First-principles data

SevenNet-l3i5 (machine-learned potential) run on Ru3WGe4 (R3) finished: elastic constant C44 = 42.11 GPa, Hill-averaged Poisson ratio = 0.329, longitudinal sound speed in the polycrystalline material = 4.455 km s⁻¹, polycrystalline transverse sound velocity = 2.249 km s⁻¹, Debye temperature Θ_D from the average sound velocity = 304.4 K